Calculated properties

Compound  Space group  Method  Result
Ta2NbC3  P-3m1  DFT-PBEsol  elastic constant C<sub>33</sub> 579.4 GPa; elastic constant C<sub>44</sub> 269.4 GPa; Poisson's ratio (Voigt–Reuss–Hill average) 0.224; aggregate compressional wave velocity V<sub>P</sub> 7.188 km/s; transverse wave speed c<sub>T</sub> in a polycrystalline solid 4.289 km/s; Debye temperature from elastic constants 636.1 K
K2RuMoO6  P4/mmm  DFT-PBE  elastic constant C<sub>33</sub> 338.5 GPa; elastic constant C<sub>44</sub> 92.14 GPa; Poisson's ratio (Voigt–Reuss–Hill average) 0.242; aggregate compressional wave velocity V<sub>P</sub> 7.850 km/s; transverse wave speed c<sub>T</sub> in a polycrystalline solid 4.580 km/s; Debye temperature from elastic constants 657.8 K
ilmenite-type MgSnO3  R-3  r2SCAN+D3(BJ)  elastic constant C<sub>33</sub> 251.1 GPa; elastic constant C<sub>44</sub> 79.72 GPa; Poisson's ratio (Voigt–Reuss–Hill average) 0.275; aggregate compressional wave velocity V<sub>P</sub> 7.022 km/s; transverse wave speed c<sub>T</sub> in a polycrystalline solid 3.910 km/s; Debye temperature from elastic constants 579.8 K
ordered Si<sub>0.5</sub>Sn<sub>0.5</sub>  P-3m1, trigonal  DFT-PBE  elastic constant C<sub>33</sub> 107.8 GPa; elastic constant C<sub>44</sub> 23.73 GPa
ordered ZnS<sub>0.75</sub>Te<sub>0.25</sub>  P3m1, trigonal  r2SCAN+D3(BJ)  elastic constant C<sub>33</sub> 143.0 GPa; elastic constant C<sub>44</sub> 26.24 GPa; Poisson's ratio (Voigt–Reuss–Hill average) 0.302; aggregate compressional wave velocity V<sub>P</sub> 4.913 km/s; transverse wave speed c<sub>T</sub> in a polycrystalline solid 2.616 km/s; Debye temperature from elastic constants 314.5 K
CdZnSn<sub>2</sub>O<sub>6</sub>  R3, rhombohedral  DFT-PBE  elastic constant C<sub>33</sub> 162.4 GPa; elastic constant C<sub>44</sub> 20.42 GPa; Poisson's ratio (Voigt–Reuss–Hill average) 0.367; aggregate compressional wave velocity V<sub>P</sub> 5.175 km/s; transverse wave speed c<sub>T</sub> in a polycrystalline solid 2.373 km/s; Debye temperature from elastic constants 340.9 K
wurtzite ZnSe  -  DFT (LDA)  elastic constant C<sub>33</sub> 135.8 GPa; elastic constant C<sub>44</sub> 25.44 GPa
BSb  P6<sub>3</sub>mc, hexagonal  AM05  elastic constant C<sub>33</sub> 255.7 GPa; elastic constant C<sub>44</sub> 71.52 GPa; Poisson's ratio (Voigt–Reuss–Hill average) 0.159; empirically estimated Vickers hardness 13.09 GPa; aggregate compressional wave velocity V<sub>P</sub> 5.943 km/s; transverse wave speed c<sub>T</sub> in a polycrystalline solid 3.783 km/s